First-principles data

crystal & symmetry & functional & result \\
\hline
CaScSi$_{2}$ & Amm2 & r2SCAN & free-carrier plasma energy without interband screening 3.19 eV; smallest principal value of unscreened ħω_p 1.48 eV; energy of the lowest plasmon mode 14.44 eV; solar absorptance of an opaque sample 55 %; luminous transmittance of a 10 nm thick film 32 %; hyperbolic bandwidth 0.00 eV \\
TiAl$_{5}$ & P6$_{3}$22 & r2SCAN & reflection dip wavelength λ$_{dip}$ 480 nm; dip reflectivity R$_{dip}$ 57 % \\
CaLa$_{5}$Bi$_{6}$ & C2/m & r²SCAN+rVV10 & stiffness coefficient c$_{11}$ 78.8 GPa; stiffness coefficient c$_{12}$ 28.6 GPa; stiffness coefficient c$_{13}$ 40.4 GPa; stiffness coefficient c$_{22}$ 79.2 GPa; stiffness coefficient c$_{23}$ 40.8 GPa; stiffness coefficient c$_{33}$ 67.1 GPa \\
NiIrPt2 & Cmmm & r2SCAN & CIELAB lightness L* 88; redness (a*) 0.00; yellowness (b*) 3; C* 3 \\
Sr$_{2}$RhIrO$_{8}$ & P-1 & r2SCAN & CBM effective mass 7.10 m_e \\
Hf$_{2}$TiNiPd$_{3}$As$_{4}$ & Pm & r2SCAN & V$_{zz}$ at the Ti nucleus -2.46 ×10²¹ V/m²; Ti quadrupolar asymmetry parameter η$_{Q}$ 0.40; modulus of the titanium nuclear quadrupole coupling e²Qq/h 14.7 MHz; highest nuclear quadrupole resonance frequency of titanium 3.09 MHz; V$_{zz}$ at the Ni nucleus -1.94 ×10²¹ V/m²; Ni quadrupolar asymmetry parameter η$_{Q}$ 0.60 \\
Ca$_{3}$YZr$_{2}$As$_{6}$ & C2/m & r2SCAN & atomic volume 24.0 Å3/atom \\
AgClF$_{2}$ & P-1 & r²SCAN+rVV10 & CBM effective mass 3.90 m_e \\
Co$_{3}$PtSe$_{8}$ & C2/m & r²SCAN+rVV10 & worst-axis resistivity scaling figure of merit ρ$_{0}$ × λ 26.2 ×10⁻¹⁶ Ω m² \\
C$_{14}$H$_{24}$F$_{4}$N$_{4}$Ti & P-1 & r²SCAN+rVV10 & stiffness coefficient c$_{44}$ 4.7 GPa; stiffness coefficient c$_{55}$ 4.4 GPa; stiffness coefficient c$_{66}$ 14.0 GPa; stiffness coefficient c$_{14}$ -0.6 GPa; stiffness coefficient c$_{15}$ 1.2 GPa; stiffness coefficient c$_{16}$ -0.8 GPa \\
Ba$_{3}$Pd$_{2}$In$_{9}$ & Immm & r2SCAN & heat of formation -0.55 eV/atom \\
Sr$_{2}$ZnPtO$_{6}$ & I4/m & r2SCAN & heat of formation -1.80 eV/atom \\